First-principles data

| crystal | system | method | remark | result |
|---|---|---|---|---|
| bare C54-TiSi2(001) | reaction [C2H3O2]* + Ru(tmm)(CO)3 → [C2H3O2]Ru(tmm)(CO)2* + CO (Ru(tmm)(CO)3 = tricarbonyl(trimethylenemethane)ruthenium) at a full inhibitor layer of acetic acid (bound by AcOH → C2H3O2* + H*; 3.2 per nm²), less one molecule per cell,, 1.57 nm² cell, gas at 10 Pa | transition-state theory on optB88-vdW//r²SCAN+rVV10 | not checked against measurements; an unconfirmed saddle; its electronic state is in doubt; the slab has a lower form; with estimated vibrations | Arrhenius Ea of the reaction from the adsorbed state at 250 °C 1.19 eV; log10 of the rate constant from the adsorbed state in s⁻¹ at 250 °C 1.7 |
| α-cristobalite SiO2(101) with 4.9 F per nm² | O atom (bonded to O and Si of the surface) of adsorbed atomic O, coverage 0.61 per nm² | r²SCAN on r²SCAN+rVV10 geometries | a bond of the surface opens; less sure, as electrons probably drifted into a level that the hole pulls down | O Bader charge (core-hole state, incl. hole charge) -0.44 e; gain in QTAIM electron population of the adsorbate due to the core hole (exaggerates the charge transfer) 0.64 |
| gas-phase silyl group transfer between BCl3 and SiH2Cl2 producing BCl2SiHCl2 and HCl | - | CCSD(T)//ωB97X-D3(BJ) | not checked against measurements | reaction enthalpy ΔHr (298 K) 88.0 kJ/mol |
| a-Si3N4 slab terminated by NH2 (4.3 nm⁻²) and NH (4.3 nm⁻²) | reaction [C2H3O2]* + MoOF4 → F* + [C2H3O2]MoOF3 at a full inhibitor layer of acetic acid (bound by AcOH + NH2* → C2H3O2* + NH3; 4.3 per nm²), cell footprint 1.16 nm² | HSE06-D3(BJ)//r²SCAN+rVV10 | not checked against measurements; its edge-sharing tetrahedra may be unusually reactive; its electronic state is in doubt; one patch of a glass that a learned potential made; the by-product is still bonded; the slab has a lower form | energy of reaction for forming the intermediate from isolated reactants (by-product not yet released) 0.86 eV |